DFT results

formula & symmetry & functional & result \\
\hline
Ba2MgB2S6 & C2/m & r²SCAN & slope of Eg(T) at room temperature -0.44 meV/K; ΔEg(ZPR) -196 meV; band gap renormalization at room temperature -272 meV; Eg(300 K) − Eg(0 K) -76 meV; mean ε∞ 4.70 \\
Mg3HgS4 & Pmn21, no. 31 & r²SCAN & dE_g/dT due to thermal expansion at room temperature -0.06 meV/K; thermal-expansion term of the zero-point band-gap renormalisation -17 meV; implicit (lattice dilation) shift of Eg at room temperature from its static-lattice value -5 meV \\